Simulation summary

Formula	Symmetry	System	Functional	Result
HgNa2SiS2Se2	Fmm2	-	DD-PBE0	theoretical direct gap Eg,dir 2.522 eV
ZnBaTe2O7	Ama2	-2% biaxial strain parallel to (001)	HSE	theoretical direct gap Eg,dir 3.843 eV; strain energy per atom 7.426 meV/atom; average in-plane stress (tensile positive) -4.276 GPa